Computed values

- SiC (P63mc), interstitial Li at the C core of the Frank partial of vacancy type, 4H polytype, Burgers vector 1/4[0001], line along ⟨11-20⟩, fault plane (0001), lowest core structure found, one defect per 12.3 Å of line: r2SCAN nearest-neighbor distance of Li in bulk, q = +1 1.89 Å, Löwdin atomic charge on Li in the bulk (q = +1) 0.79 e